Computed values

Q: What does PET-OMat-S (machine-learned potential) give for IrPt3 in #221?
A: The ΔE_mix vs. Fm-3m Pt and Fm-3m Ir is 81.89 meV/atom.